Computed values

transition-state theory on HSE06-D3(BJ)//r2SCAN+rVV10 with a ωB97M-V cluster correction run on OH-terminated α-cristobalite SiO2(101) with 4.9 OH nm⁻² as single silanols, reaction O-SiH(NMe2)2* + NH2 → O-SiH(NMe2)(NMeCH2)* + NH3 (hydrogen abstraction by a radical; following O-H* + SiH(NMe2)3 → O-SiH(NMe2)2* + HNMe2; the grafted Si is bonded to one O of the surface), 1.63 nm² supercell (remark: not checked against measurements; depends by tenths of an eV on whether the radical is hydrogen-bonded; depends on whether the radical takes a hydrogen bond) finished: common logarithm of the reaction rate in s⁻¹ per open site under 1 Torr of reactant gas at 100 °C = 0.2, common logarithm of the reaction rate in s⁻¹ per open site under 1 Torr of reactant gas at 200 °C = 0.8, common logarithm of the reaction rate in s⁻¹ per open site under 1 Torr of reactant gas at 300 °C = 1.2, common logarithm of the reaction rate in s⁻¹ per open site under 1 Torr of reactant gas at 400 °C = 1.6, log10 of the rate constant (s⁻¹) for reaction from the adsorbed state at 100 °C = 7.7, log10 of the rate constant (s⁻¹) for reaction from the adsorbed state at 200 °C = 8.7
transition-state theory on HSE06-D3(BJ)//r2SCAN+rVV10 with a ωB97M-V cluster correction run on (111)-oriented silicon in which every top surface atom carries one Br atom, etch step (*Si)3SiBr + H2O(g) → (*Si)2SiBr(OH) + *SiH (H2O breaking the Si-Si back bond), 1.15 nm² surface cell (remark: r2SCAN+rVV10 missed its lab check on barriers; a higher saddle may lie on the way) finished: log10 of the elementary-step rate per free surface site in s⁻¹ from the gas at p = 1 Torr and T = 25 °C = -44.2, log10 of the elementary-step rate per free surface site in s⁻¹ from the gas at p = 1 Torr and T = 250 °C = -24.5, log10 of the elementary-step rate per free surface site in s⁻¹ from the gas at p = 1 Torr and T = 600 °C = -13.9
transition-state theory on HSE06-D3(BJ)//r2SCAN+rVV10 run on β-phase Ga2O3(010) surface after hydroxylation, with areal densities of 5.8 nm⁻² for terminal OH and 5.8 nm⁻² for bridging OH, reaction O-GaMe2* + H2O → O-GaMe(OH)* + CH4 (co-reactant's ligand exchange; following O-H* + GaMe3 → O-GaMe2* + CH4; the grafted Ga is bonded to one O and one OH of the surface), 1.37 nm² surface cell (remark: r2SCAN+rVV10 missed its lab check on barriers) finished: common logarithm of the barrier-crossing frequency per free site, in s⁻¹, from the gas at 1 Torr and 100 °C = -0.5, common logarithm of the barrier-crossing frequency per free site, in s⁻¹, from the gas at 1 Torr and 200 °C = 0.0, common logarithm of the barrier-crossing frequency per free site, in s⁻¹, from the gas at 1 Torr and 300 °C = 0.3, common logarithm of the barrier-crossing frequency per free site, in s⁻¹, from the gas at 1 Torr and 400 °C = 0.5, log10 of the rate constant in s⁻¹ from the adsorbed state at 100 °C = 1.5, log10 of the rate constant in s⁻¹ from the adsorbed state at 200 °C = 3.9
transition-state theory on HSE06-D3(BJ)//r2SCAN+rVV10 run on clean Ge(001)-2×1, reaction SiHCl3(g) → SiCl3* + H* (dissociative adsorption) at neighbouring atoms of two dimers in one row (bare Ge and bare Ge), 2.56 nm² cell (remark: r2SCAN+rVV10 missed its lab check on barriers) finished: common logarithm of the barrier-crossing frequency per free site, in s⁻¹, from the gas at 1 Torr and 300 °C = 1.8, common logarithm of the barrier-crossing frequency per free site, in s⁻¹, from the gas at 1 Torr and 400 °C = 1.7, common logarithm of the barrier-crossing frequency per free site, in s⁻¹, from the gas at 1 Torr and 500 °C = 1.6, log10 of the rate constant in s⁻¹ from the adsorbed state at 300 °C = 8.0, log10 of the rate constant in s⁻¹ from the adsorbed state at 400 °C = 8.6, log10 of the rate constant in s⁻¹ from the adsorbed state at 500 °C = 9.0
transition-state theory on rev-vdW-DF2//r2SCAN+rVV10 run on amorphous HfO2 at zero adsorbate coverage, etch step CF4(g) → CF3 (on 1 O) + F (on 1 Hf) (CF4 breaking its C-F bond), 1.19 nm² surface cell (remark: not checked against measurements; one patch of a glass that a learned potential made) finished: log10 of the gas-surface reaction rate per open site in s⁻¹ at 1 Torr and 25 °C, gas phase as the initial state = -19.1, log10 of the gas-surface reaction rate per open site in s⁻¹ at 1 Torr and 250 °C, gas phase as the initial state = -10.0, log10 of the gas-surface reaction rate per open site in s⁻¹ at 1 Torr and 600 °C, gas phase as the initial state = -4.9, log10 of the rate constant (s⁻¹) from the adsorbed state at 25 °C = -13.0, log10 of the rate constant (s⁻¹) from the adsorbed state at 250 °C = -2.2, log10 of the rate constant (s⁻¹) from the adsorbed state at 600 °C = 3.6
transition-state theory on ωB97M-V//r2SCAN+rVV10 run on β-Si3N4(0001) terminated with 6.0 NH2/nm² and 6.0 NH/nm², etch step (*N)2(*NH)Si(NH2) + H2O(g) → (*N)2(*NH)Si(OH) + NH3(g) (H2O replacing NH2), 1.50 nm² surface cell (remark: r2SCAN+rVV10 missed its lab check on barriers) finished: log10 of the gas-surface reaction rate per open site in s⁻¹ at 1 Torr and 25 °C, gas phase as the initial state = -20.9, log10 of the gas-surface reaction rate per open site in s⁻¹ at 1 Torr and 250 °C, gas phase as the initial state = -11.2, log10 of the gas-surface reaction rate per open site in s⁻¹ at 1 Torr and 600 °C, gas phase as the initial state = -6.0, log10 of the rate constant (s⁻¹) from the adsorbed state at 25 °C = -16.3, log10 of the rate constant (s⁻¹) from the adsorbed state at 250 °C = -4.3, log10 of the rate constant (s⁻¹) from the adsorbed state at 600 °C = 2.0
transition-state theory on rev-vdW-DF2//r2SCAN+rVV10 run on clean Ru(0001) surface, etch step SF6(g) → 3 F (each on 1 Ru) + SF3 (near the surface, with no covalent bond to it), where the SF3 is held as a cation (SF6 breaking its S-F bond), 1.01 nm² surface cell (remark: not checked against measurements) finished: log10 of the gas-surface reaction rate per open site in s⁻¹ at 1 Torr and 250 °C, gas phase as the initial state = 4.5, log10 of the gas-surface reaction rate per open site in s⁻¹ at 1 Torr and 600 °C, gas phase as the initial state = 4.4
transition-state theory on ωB97M-V//r2SCAN+rVV10 with a CCSD(T) cluster correction run on Si0.5Ge0.5(100)-(2×1), with one H on each dimer atom, etch step (*Ge)Ge(OH)3 + H2O(g) → *GeH + Ge(OH)4(g) (H2O breaking the last Ge-Ge back bond; once the site has reacted with 2 H2O), 1.22 nm² surface cell (remark: r2SCAN+rVV10 missed its lab check on barriers; one random arrangement of the alloy) finished: log10 of the gas-surface reaction rate per open site in s⁻¹ at 1 Torr and 25 °C, gas phase as the initial state = -24.4, log10 of the gas-surface reaction rate per open site in s⁻¹ at 1 Torr and 250 °C, gas phase as the initial state = -13.3, log10 of the gas-surface reaction rate per open site in s⁻¹ at 1 Torr and 600 °C, gas phase as the initial state = -7.3, log10 of the rate constant (s⁻¹) from the adsorbed state at 25 °C = -20.4, log10 of the rate constant (s⁻¹) from the adsorbed state at 250 °C = -6.7, log10 of the rate constant (s⁻¹) from the adsorbed state at 600 °C = 0.6